Computed values

- TiN(111)/o-Hf0.5Zr0.5O2/TiN(111) heterostructure with extra O at an areal density of 5.6 nm⁻², Ti atom (bonded to 3 N at 2.08 to 2.09 Å and 2 O at 2.17 to 2.29 Å; 3.5 Å from the defect's centre; in the electrode's outer plane that the polarization points towards) at F on O's site (2.0 Å into the orthorhombic Hf0.5Zr0.5O2 from the electrode's outer plane that the polarization points towards) in a stack: PBEsol ΔSCF on r²SCAN geometries (remark: atoms' shifts narrowly missed their lab check; one small model of the interface; the oxide has a head-to-head domain wall) Ti 2p BE shift vs. the same atom without the defect -0.24 eV, initial-state part of the defect-induced Ti 2p BE shift (same atom, with vs. without the defect) -0.33 eV, final-state (screening) contribution to the Ti 2p binding energy shift relative to the same atom in the defect-free structure 0.09 eV
- anatase titanium(IV) oxide (space group I4_1/amd, no. 141), fluorine–aluminum defect pair (F_O–Al_Ti), charge 0, atom: Ti with 5 O at 1.83 to 1.98 Å and 1 F at 2.09 Å, 2.1 Å from the defect: PBEsol ΔSCF on r²SCAN geometries (remark: such values missed their lab check, which had only other elements) change in titanium 2p binding energy from its perfect-crystal value 0.01 eV
- amorphous HfO2 sandwiched between TiN(001) electrodes with 5.2 additional O atoms/nm², Ti atom (bonded to 2 O at 1.74 to 1.86 Å and 2 N at 1.96 to 2.00 Å; 1.6 Å from the defect's centre; 1.0 Å outside the electrode's outer plane) at a Ti vacancy (in the electrode's outer plane) in a stack: PBEsol ΔSCF on r²SCAN geometries (remark: atoms' shifts narrowly missed their lab check; one small model of the interface; the stack has a lower, rebuilt form; atoms move off their sites) Ti 2p BE shift vs. the same atom without the defect 0.11 eV, initial-state part of the defect-induced Ti 2p BE shift (same atom, with vs. without the defect) -0.55 eV, final-state (screening) contribution to the Ti 2p binding energy shift relative to the same atom in the defect-free structure 0.66 eV
- amorphous Al2O3 between TiN(001) electrodes with 5.2 more O per nm², Ti atom (bonded to 2 O at 1.87 to 2.19 Å and 4 N at 2.05 to 2.21 Å; bonded to the added O; in the electrode's outer plane) at O on N's site (in the electrode's outer plane) in a stack: PBEsol ΔSCF on r²SCAN geometries (remark: atoms' shifts narrowly missed their lab check; one small model of the interface; the stack has a lower, rebuilt form) Ti 2p BE shift vs. the same atom without the defect 0.02 eV, initial-state part of the defect-induced Ti 2p BE shift (same atom, with vs. without the defect) 0.12 eV, final-state (screening) contribution to the Ti 2p binding energy shift relative to the same atom in the defect-free structure -0.10 eV
- tetragonal SrTiO3 (space group I4/mcm), vacancy of O next to a vacancy of Ti, charge -2, on the O site with 2 Ti at 1.96 Å and 4 Sr at 2.67 to 2.85 Å, atom: Ti with 5 O at 1.78 to 1.95 Å, 2.1 Å from the defect: r²SCAN ΔSCF (remark: such values missed their lab check, which had only other elements) change in titanium 2p binding energy from its perfect-crystal value -0.29 eV, Ti 2p initial-state CLS vs. defect-free bulk -0.42 eV, final-state contribution to the Ti 2p core-level shift relative to the perfect crystal 0.13 eV
- monoclinic hafnium(IV) oxide (space group P2_1/c, no. 14), oxygen–titanium defect pair (O_i–Ti_Hf), charge 0, on the O site with 3 Hf at 2.04 to 2.14 Å, atom: Ti with 7 O at 1.89 to 2.38 Å, part of the defect: PBEsol ΔSCF on r²SCAN geometries (remark: such values missed their lab check, which had only other elements) Ti 2p binding energy minus that of titanium substituting for hafnium in charge state 0 -0.04 eV
- metal-insulator-metal stack of monoclinic (010) ZrO2 with (001) TiN electrodes and an additional oxygen dose of 5.5 × 10¹⁴ atoms/cm², Ti atom (bonded to 3 O at 1.88 to 2.54 Å and 4 N at 1.97 to 2.38 Å; 2.4 Å from the defect's centre; in the electrode's outer plane) at an N vacancy (in the electrode's outer plane) in a stack: PBEsol ΔSCF on r²SCAN geometries (remark: atoms' shifts narrowly missed their lab check; one small model of the interface; includes a wider rearrangement of the stack; atoms move off their sites) Ti 2p BE shift vs. the same atom without the defect -0.01 eV, initial-state part of the defect-induced Ti 2p BE shift (same atom, with vs. without the defect) 0.26 eV, final-state (screening) contribution to the Ti 2p binding energy shift relative to the same atom in the defect-free structure -0.27 eV